Simulation summary

HSE run on tetragonal zirconium oxide, sheared by +2.25% between the [001] and [110] axes (remark: doubtful) finished: reciprocal of the direction-averaged inverse hole effective mass = 1.478 m0
HLE17 run on Mg2HgZnS4 (R3m) finished: reciprocal of the direction-averaged inverse hole effective mass = 0.627 m0